Within r2SCAN+rVV10, Sc<sub>2</sub>HfN<sub>3</sub> (No. 12) is found to have a density of 7.57 g/cm³, an energy above competing phases of -3 meV/atom, a cohesive energy of 7.16 eV/atom and a states at Fermi level of 0.17 per eV per atom.

Within r2SCAN+rVV10, Ba<sub>4</sub>Bi<sub>2</sub>O (No. 107) is found to have a density of 6.28 g/cm³, an energy above competing phases of -60 meV/atom and a cohesive energy of 4.12 eV/atom.

K<sub>3</sub>Nb(O<sub>2</sub>)<sub>4</sub> (No. 121) was studied in DFT-r2SCAN, where its density equals 3.12 g/cm³, its energy above competing phases equals 96 meV/atom and its cohesive energy equals 4.18 eV/atom.

AgHg<sub>7</sub>Cd<sub>24</sub>Se<sub>32</sub> (No. 215) was studied in r2SCAN+rVV10, where its density equals 6.15 g/cm³, its energy above competing phases equals 21 meV/atom, its cohesive energy equals 2.55 eV/atom and its states at Fermi level equals 0.22 per eV per atom.

Mg<sub>40</sub>Zn<sub>7</sub>GeN<sub>32</sub> (No. 44) was studied in r2SCANh, where its density equals 3.33 g/cm³ and its energy above competing phases equals 143 meV/atom.

pyrite-type SiN<sub>2</sub> was studied in DFT-r2SCAN, where its density equals 4.26 g/cm³, its energy above competing phases equals 375 meV/atom and its cohesive energy equals 5.37 eV/atom.

Within r2SCAN+U, Ca<sub>3</sub>Ni<sub>2</sub>O<sub>7</sub> (No. 36) is found to have a density of 4.42 g/cm³, an energy above competing phases of 76 meV/atom and a states at Fermi level of 0.14 per eV per atom.

Within DFT-PBEsol, CuSe (Cmcm) is found to have a density of 6.22 g/cm³, an energy above competing phases of 20 meV/atom and a states at Fermi level of 0.32 per eV per atom. Experiment gives CuSe (klockmannite, P63/mmc) a density of 6.122 g/cm³ (298 K, X-ray density).

Within r2SCAN+U, Ba<sub>3</sub>BiCr<sub>4</sub>(PO<sub>4</sub>)<sub>8</sub> (No. 1) is found to have a density of 4.18 g/cm³ and an energy above competing phases of 22 meV/atom.

orthorhombic Ba<sub>2</sub>YCu<sub>3</sub>O<sub>7</sub> was studied in r2SCAN+rVV10, where its density equals 6.52 g/cm³, its energy above competing phases equals 0 meV/atom, its cohesive energy equals 5.29 eV/atom and its states at Fermi level equals 0.19 per eV per atom. Experimentally, it has a density of 6.38 g/cm³ (theoretical (fully dense) density).

Mg<sub>32</sub>Rh<sub>31</sub>InSi<sub>32</sub> (No. 8) was studied in DFT-r2SCAN, where its density equals 5.58 g/cm³, its energy above competing phases equals 8 meV/atom, its cohesive energy equals 4.63 eV/atom and its states at Fermi level equals 0.34 per eV per atom.

Within DFT-r2SCAN, SrMg<sub>2</sub>Pd (No. 63) is found to have a density of 3.97 g/cm³, an energy above competing phases of -16 meV/atom, a cohesive energy of 2.78 eV/atom and a states at Fermi level of 0.60 per eV per atom.

DyPd₄Si₃ (dysprosium palladium silicide) (P4/mmm) was studied in DFT-r2SCAN, where its density equals 8.58 g/cm³, its energy above competing phases equals 32 meV/atom and its states at Fermi level equals 0.51 per eV per atom.

Sc6Rh5 (Immm) was studied in DFT-r2SCAN, where its density equals 6.64 g/cm³, its energy above competing phases equals 30 meV/atom, its cohesive energy equals 5.62 eV/atom and its states at Fermi level equals 0.48 per eV per atom.

YPdIn (P-62m) (no spin) was studied in DFT-r2SCAN, where its density equals 7.88 g/cm³, its cohesive energy equals 4.45 eV/atom and its states at Fermi level equals 0.754 per eV per atom.

LaPd<sub>5</sub>Si<sub>3</sub> (No. 63) was studied in DFT-r2SCAN, where its density equals 8.13 g/cm³, its energy above competing phases equals 26 meV/atom, its cohesive energy equals 5.08 eV/atom and its states at Fermi level equals 0.33 per eV per atom.